Y$_2$Sc$_2$AlGaN$_6$ (C2, no. 5); DFT (PBEsol); Al–neighbour distance averaged over the 6 closest atoms: 2.163 Å; Ga–neighbour distance averaged over the 6 closest atoms: 2.270 Å
Hf3CN2 (P6322), (10-10) surface, 14.2 Å film; DFT (PBEsol); surface energy σ: 3.4 J m⁻²
W6C5 (C2/m), (110) surface, 8.7 Å film; DFT (PBEsol); surface energy σ: 2.4 J m⁻²
Hg2ZnS2Se (P3m1); Stillinger-Weber (force field); compression modulus: 70 GPa
B20 PtAl (P2$_1$3, no. 198), (001) surface plane, 7.3-Å-thick slab; SevenNet-0 (machine-learned potential); surface energy σ: 1.1 J m⁻²
NbMo$_3$CN$_3$ (P3m1, no. 156), S on the N site (S$_{N}$) (site 2 of 3), 1 in every 12 substituted; DFT (PBEsol); density of states within about 0.4 eV of the Fermi energy: 0.397 states/eV per atom
Sc$_2$Ni$_2$Sn (P4/mbm, no. 127), (100) surface plane, 10.7-Å-thick slab; SevenNet-l3i5 (machine-learned potential); surface energy σ: 1.2 J m⁻²
Mg2PBr (P-6m2); DFT (PBEsol); volume: 24 Å³/atom